Calculated properties

Task: estimate the r2SCAN+rVV10 result for N2O14S3 (Cc).
Answer: computed min. direct gap 2.57 eV

Q: What does r2SCAN meta-GGA give for K3MoN3 (potassium molybdenum nitride) (Cmcm)?
A: The electron m* (∥ c) is 0.22 m_0, the b-axis electron effective mass is 2.4 m_0 and the electron mass parallel to the a-axis is 3.1 m_0.

Q: What does r2SCAN+rVV10 give for Ca5PbCl12 (calcium lead chloride) (C2/m)?
A: The E_f is -2.54 eV per atom.

Q: What does r2SCAN+rVV10 give for ordered Ta5Se0.5S1.5 (P4mm)?
A: The 400–700 nm absorption cross section per volume of a sphere in water in the small-particle limit is 15 μm²/μm³ and the 700–1350 nm absorption cross section per volume of a sphere in water in the small-particle limit is 5.1 μm²/μm³.

Q: What does r2SCAN+rVV10 give for C8H11FeO5 (P2_1/m)?
A: The E_hull is 104 meV/atom, the cohesive energy of the solid is 4.83 eV per atom and the crystallographic density D_x is 1.87 g/cc.

Q: What does r2SCAN+U give for MnAlF5 (manganese aluminum fluoride) (Cmcm)?
A: The computed bandgap is 4.90 eV.

Q: What does r2SCAN meta-GGA give for intermetallic WIr3Ga2 (P4/mmm)?
A: The reflectivity for light of wavelength 450 nm is 49 %, the reflectivity for light of wavelength 550 nm is 56 %, the reflectivity for light of wavelength 633 nm is 61 % and the reflectivity for light of wavelength 650 nm is 61 %.

Q: What does r2SCAN shifted to the HSE06 gap give for BaLa2GeN4 (Cmcm)?
A: The refractive index at 589 nm for light polarized along a is 2.89, the b-axis refractive index at 589 nm is 2.86 and the RI at 589 nm (along c) is 2.76.

Q: What does r2SCAN meta-GGA give for ordered YNbGe0.5Si0.5 (P4mm)?
A: The nearest-neighbour Nb–Si distance is 2.72 Å, the nearest-neighbour Nb–Ge distance is 2.77 Å, the nearest-neighbour Y–Ge distance is 2.97 Å and the nearest-neighbour Y–Si distance is 2.97 Å.

Task: estimate the r2SCAN meta-GGA result for cubic yttrium sesquioxide.
Answer: shear modulus of elasticity 66.1 GPa, elastic modulus 173 GPa, negative ratio of transverse to axial strain 0.31, crystallographic density D_x 5.02 g/cc, inverse volume compressibility 149 GPa and universal anisotropy index A^U 0.11
In the lab, Y2O3 (Ia-3) shows a shear modulus of 69.6 GPa (ceramic, 298 K, extrapolated to zero porosity), a Young's modulus of 175 GPa (bixbyite), a Poisson's ratio of 0.3 (cubic, 293 to 1273 K), a density of 5.03 g/cm³ (cubic, theoretical density) and a bulk modulus of 145 GPa.

Q: What does r2SCAN+U+rVV10 give for KBiNiBr6 (P312)?
A: The energy separation to the next valence band of the same spin is 0.01 eV.

Q: What does r2SCAN shifted to the HSE06 gap give for Ruddlesden–Popper Ba3O7Sn2?
A: The refractive index perpendicular to the c axis at 589 nm is 2.00 and the RI at 589 nm (along c) is 2.02.

Q: What does r2SCAN meta-GGA give for intermetallic Ca3Ni6Pd2Pt (R-3m)?
A: The net magnetization is 0.18 T and the spin polarisation at the Fermi level is -51 %.

Task: estimate the r2SCAN shifted to the HSE06 gap result for FeO12Rb2Te3 (R-3m).
Answer: refractive index n (λ → ∞) 2.09, optical dielectric constant 4.36, refractive index n (λ = 589 nm) 2.24, long-wavelength birefringence 0.131, Δn at 589 nm 0.431 and optical absorption edge at 1 μm⁻¹ (direct transitions only) 1.51 eV

Task: estimate the r2SCAN meta-GGA result for Zr2Rh3Au (P-3m1).
Answer: position of the reflectivity dip 440 nm and reflectance at the local minimum of the reflection spectrum 48 %

Task: estimate the HSE06 hybrid DFT result for Ni6GaSb (P4/mmm).
Answer: computed bandgap 0.00 eV